Calculated properties

Crystal	Space group	System	Method	Remark	Result
monoclinic As2Se3	-	Zr_As, 4e Wyckoff site, 3 Se neighbours, mean distance 2.42 Å	HSE06	this charge state isn't settled	nearest-neighbour distance dNN of Zr (neighbour: Se), charge +1 2.57 Å; off-center distance of the Zr dopant, charge state +1 0.73 Å; nearest-neighbour distance dNN of Zr (neighbour: Se), charge 0 2.60 Å; off-center distance of the Zr dopant, charge state 0 0.78 Å; nearest-neighbour distance dNN of Zr (neighbour: Se), charge -1 2.62 Å; off-center distance of the Zr dopant, charge state -1 0.73 Å
W-site Zr paired with a neighbouring Se vacancy in free-standing ML 2H-WSe2	-	-	HSE06	such sites, shapes and spins missed their lab check	d_min(Zr–Se) in charge state +1 2.64 Å; atomic charge of Zr by Bader partitioning, total charge +1 1.75 e; d_min(Zr–Se) in charge state 0 2.63 Å; atomic charge of Zr by Bader partitioning, total charge 0 1.73 e; total magnetic moment (spin only) in charge state -1 1 Bohr magnetons; d_min(Zr–Se) in charge state -1 2.61 Å
wurtzite CdSe	-	Zr_Cd	HSE06	-	nearest-neighbour distance dNN of Zr (neighbour: Se), charge +2 2.55 Å; off-center distance of the Zr dopant, charge state +2 0.03 Å
cubic magnesium zinc selenide (MgZn7Se8)	F-43m	Zr_Mg, alloy with an ordered atomic arrangement	r²SCAN	-	nearest-neighbour distance dNN of Zr (neighbour: Se), charge +2 2.54 Å; off-center distance of the Zr dopant, charge state +2 0.04 Å; nearest-neighbour distance dNN of Zr (neighbour: Se), charge +1 2.60 Å; off-center distance of the Zr dopant, charge state +1 0.03 Å; nearest-neighbour distance dNN of Zr (neighbour: Se), charge 0 2.63 Å; off-center distance of the Zr dopant, charge state 0 0.01 Å
cristobalite-like GeSe2	I-42d	Zr on Ge's site	r²SCAN+rVV10	-	nearest-neighbour distance dNN of Zr (neighbour: Se), charge 0 2.56 Å; off-center distance of the Zr dopant, charge state 0 0.02 Å; nearest-neighbour distance dNN of Zr (neighbour: Se), charge -2 2.58 Å; off-center distance of the Zr dopant, charge state -2 0.45 Å